Computed values

With MACE-MPA-0 (machine-learned potential), we obtain for ordered MgSe0.2Te0.8 in I-4m2 a shear modulus (VRH average) of 13.05 GPa, a polycrystalline Young's modulus (Hill) of 35.18 GPa, a stiffness matrix element C11 of 60.68 GPa, a stiffness matrix element C12 of 22.34 GPa, a stiffness matrix element C13 of 32.85 GPa and a stiffness matrix element C33 of 50.55 GPa.
Calculations on C1 Mo1 N1 Ta1 in P31m with PET-OMat-S (machine-learned potential) yield a shear modulus (VRH average) of 149.8 GPa, a polycrystalline Young's modulus (Hill) of 384.6 GPa, a stiffness matrix element C11 of 466.1 GPa, a stiffness matrix element C12 of 237.2 GPa, a stiffness matrix element C13 of 159.6 GPa and a stiffness matrix element C33 of 628.7 GPa.
With PET-MAD-S 1.6 (machine-learned potential), we obtain for Mg1 Si4 Y2 Zn3 in Fmmm a shear modulus (VRH average) of 39.30 GPa, a polycrystalline Young's modulus (Hill) of 100.8 GPa, a frequency of the highest optical mode at Γ in the computed cell of 469.5 1/cm, a VRH Poisson's ratio of 0.282, a longitudinal wave velocity of the polycrystalline aggregate of 5.223 km/s and an isotropic aggregate V_S of 2.878 km/s.
With SevenNet-l3i5 (machine-learned potential), we obtain for Mo1 Ta4 in R-3m a shear modulus (VRH average) of 28.59 GPa, a polycrystalline Young's modulus (Hill) of 82.02 GPa, a stiffness matrix element C11 of 243.3 GPa, a stiffness matrix element C12 of 191.0 GPa, a stiffness matrix element C13 of 187.9 GPa and a stiffness matrix element C33 of 256.8 GPa.
With PBEsol, we obtain for Pb3 S1 Se2 in P-3m1 a shear modulus (VRH average) of 30.99 GPa, a polycrystalline Young's modulus (Hill) of 78.41 GPa, a stiffness matrix element C11 of 95.16 GPa, a stiffness matrix element C12 of 28.50 GPa and a stiffness matrix element C13 of 43.43 GPa.
With PET-OMat-S (machine-learned potential), we obtain for In2 N1 Pt6 in Fm-3m (remark: doubtful: the cell is unstable against strain in DFT) a shear modulus (VRH average) of 7.77 GPa, a polycrystalline Young's modulus (Hill) of 22.98 GPa, a stiffness matrix element C11 of 213.8 GPa, a stiffness matrix element C12 of 167.9 GPa, a stiffness matrix element C44 of 2.97 GPa and a VRH Poisson's ratio of 0.479.
With rVV10, we obtain for ZnAsI in Cmcm a shear modulus (VRH average) of 12.91 GPa, a polycrystalline Young's modulus (Hill) of 33.36 GPa and a VRH Poisson's ratio of 0.292.
With MACE-MPA-0 (machine-learned potential), we obtain for In1 La1 S2 in R-3m a shear modulus (VRH average) of 16.71 GPa, a polycrystalline Young's modulus (Hill) of 42.98 GPa, a stiffness matrix element C11 of 69.72 GPa, a stiffness matrix element C12 of 21.23 GPa, a stiffness matrix element C13 of 19.55 GPa and a stiffness matrix element C33 of 47.24 GPa.
Calculations on BaMgCu2Al2 in P-3m1 with PET-MAD-S 1.6 (machine-learned potential) yield a shear modulus (VRH average) of 31.84 GPa, a polycrystalline Young's modulus (Hill) of 80.11 GPa, a stiffness matrix element C11 of 117.8 GPa, a stiffness matrix element C12 of 37.61 GPa, a stiffness matrix element C13 of 21.80 GPa and a stiffness matrix element C33 of 102.3 GPa.
With PBEsol, we obtain for Pb6 S5 Te1 in C2/m a shear modulus (VRH average) of 29.47 GPa, a polycrystalline Young's modulus (Hill) of 75.12 GPa, a VRH Poisson's ratio of 0.274, a longitudinal wave velocity of the polycrystalline aggregate of 3.474 km/s and an isotropic aggregate V_S of 1.937 km/s.
Calculations on Br4 I2 Na1 Rb2 Rh1 in C2/m with PBEsol yield a shear modulus (VRH average) of 4.80 GPa, a polycrystalline Young's modulus (Hill) of 12.36 GPa, a frequency of the highest optical mode at Γ in the computed cell of 248.5 1/cm, a VRH Poisson's ratio of 0.287, a longitudinal wave velocity of the polycrystalline aggregate of 1.946 km/s and an isotropic aggregate V_S of 1.064 km/s.
Calculations on In2 Lu1 N4 Sc1 in Cmmm with MACE-MPA-0 (machine-learned potential) yield a shear modulus (VRH average) of 125.4 GPa, a polycrystalline Young's modulus (Hill) of 306.6 GPa, a VRH Poisson's ratio of 0.223, a longitudinal wave velocity of the polycrystalline aggregate of 6.499 km/s, an isotropic aggregate V_S of 3.883 km/s and a θ_D^el of 549.5 K.
With PBEsol, we obtain for Ca1 Mg1 S2 in R-3m a shear modulus (VRH average) of 43.97 GPa, a polycrystalline Young's modulus (Hill) of 108.9 GPa, a stiffness matrix element C11 of 125.1 GPa, a stiffness matrix element C12 of 40.64 GPa and a stiffness matrix element C13 of 42.06 GPa.
With PET-OMAD-S (machine-learned potential), we obtain for Hg3SnSeTe3 in P4/mmm a shear modulus (VRH average) of 18.26 GPa, a polycrystalline Young's modulus (Hill) of 49.19 GPa, a stiffness matrix element C11 of 74.22 GPa, a stiffness matrix element C12 of 50.53 GPa, a stiffness matrix element C13 of 34.30 GPa and a stiffness matrix element C33 of 95.51 GPa.
With PBEsol, we obtain for Nb1 O6 Rb2 Ta1 in Imm2 a shear modulus (VRH average) of 56.77 GPa, a polycrystalline Young's modulus (Hill) of 147.8 GPa, a VRH Poisson's ratio of 0.302, a longitudinal wave velocity of the polycrystalline aggregate of 5.432 km/s and an isotropic aggregate V_S of 2.895 km/s.
Calculations on Br6 Na1 Rb2 Tl1 in R-3 with SevenNet-0 (machine-learned potential) (remark: doubtful: the cell is unstable against strain in DFT) yield a shear modulus (VRH average) of 5.61 GPa, a polycrystalline Young's modulus (Hill) of 14.87 GPa, a stiffness matrix element C11 of 24.96 GPa, a stiffness matrix element C12 of 13.89 GPa, a stiffness matrix element C13 of 9.49 GPa and a stiffness matrix element C33 of 16.58 GPa.